a free-standing (001) film of 6 cation layers cut from polar orthorhombic (Pca21) ZrO2, polar axis c, 1×2 cell, with 2 × (OH⁻ added on the positive face and H⁺ added on the negative face), doped with 1 Zn for Zr and 1 O vacancy per 53 Å² cell, dopants in the outermost cation layer at the polarization's positive face by one-shot HSE06 on r²SCAN+rVV10 orbitals and geometries (remark: not checked against measurements; the doped film is only metastable) → solution energy (taking up wurtzite ZnO and giving off monoclinic ZrO2) 0.357 eV per Zn
unsupported (110) slab of rutile SnO2 (space group P42/mnm) containing 6 cation layers, 2×1 cell, bare, doped with 1 Zn for Sn and 1 O vacancy per 43 Å² cell, dopants in the outermost cation layer by PBEsol on r²SCAN+rVV10 geometries (remark: not checked against measurements) → solution energy (taking up wurtzite ZnO and giving off rutile SnO2) 0.463 eV per Zn, change on doping in the vacuum-level step (face near the dopants minus far face) -0.59 eV
a free-standing (101) film of 6 cation layers cut from tetragonal (P42/nmc) Hf0.5Zr0.5O2, indexed on a 3.6 × 3.6 × 5.2 Å cell, Hf and Zr in alternate planes, bare, doped with 1 Zn for Hf and 1 O vacancy per 45 Å² cell, dopants in the middle layers by r²SCAN on r²SCAN+rVV10 geometries (remark: not checked against measurements; the doped film is only metastable; includes a rearrangement of a face) → solution energy (taking up wurtzite ZnO and giving off monoclinic HfO2) 1.373 eV per Zn, magnitude of the change on doping in the vacuum-level step 0.23 eV